DFT results

AlB3NP3 (Pm) was studied in optB88-vdW, where its computed bandgap equals 0.00 eV.
Sr3BaO3 (Imm2) (+0.5% biaxial strain in the (001) plane) was studied in PBE0, where its computed bandgap equals 1.21 eV.
HfMo2Se4Te2 (Cm) was studied in HISS, where its computed bandgap equals 0.00 eV.
Within LDA (VWN), Au2LaSi2 (P4/nmm) is found to have a computed bandgap of 0.00 eV.
AgBaSbO4 (P-42c) was studied in HSE06, where its computed bandgap equals 3.05 eV.
GaSeBr7 (Pc) was studied in PBEsol0, where its computed bandgap equals 3.80 eV.
Within HSE03+SOC, C10F8 (P21/c) is found to have a computed bandgap of 3.84 eV.
Within HSEsol, Sn6AuCo3 (R-3m) is found to have a computed bandgap of 0.00 eV.
Within optPBE-vdW, Cu3Ni2Ru (Pm) is found to have a computed bandgap of 0.00 eV.
Within r²SCAN+D3(BJ), C12H12S4 (P21/c) (at 8 GPa) is found to have a computed bandgap of 0.91 eV.
C6H8FNSe2 (P41) was studied in HSE06+D3, where its computed bandgap equals 3.91 eV.
HgTe (F-43m) (-1% biaxial strain in the (110) plane) was studied in LDA, where its computed bandgap equals 0.00 eV. When unstrained HgTe (F-43m) is measured, the band gap is 0.0 eV (300 K).
C9H5N (P-1) (at 1 GPa) was studied in HSE06+D3(BJ), where its computed bandgap equals 3.75 eV.
Zn5Be2S7 (R3m) (+3% biaxial strain in the (0001) plane) was studied in GW (G0W0@r²SCAN), where its computed bandgap equals 3.90 eV.
Within HSE06, MoNbTe4 (P-3m1) (+1% biaxial strain in the (0001) plane) is found to have a computed bandgap of 0.00 eV.
C9H3Cl2NO2S (C2/c) was studied in r²SCAN+D3(BJ), where its computed bandgap equals 2.86 eV.
Within HISS, RuZr2Hf3N6 (P3m1) is found to have a computed bandgap of 0.00 eV.
Within rev-vdW-DF2, Ag6CaGe2 (P4/mmm) (-1% biaxial strain in the (001) plane) is found to have a computed bandgap of 0.00 eV.
Sb4MnSe8 (R-3m) (on the lattice of Ti4MnSe8) was studied in r²SCAN, where its computed bandgap equals 0.00 eV.
Within GW (G0W0@HSE06), Ta2O5 (P-1) is found to have a computed bandgap of 5.27 eV. In the lab, Ta2O5 (phase not stated) shows a band gap of 4.0 eV (approximate).
Within HSE06+D3, C4F6 (R-3m) (at 1.5 GPa) is found to have a computed bandgap of 7.61 eV.
Within r²SCAN+D3(BJ)-ATM, C6H14N2 (P21/c) (+2.25% biaxial strain in the (001) plane, other dimensions held) is found to have a computed bandgap of 4.84 eV.
W5Mn3 (I4/mmm) was studied in HSE06, where its computed bandgap equals 0.00 eV.
Within PBEsol, OsNaCsO4 (I-4) (+1% uniaxial strain along [001]) is found to have a computed bandgap of 1.10 eV.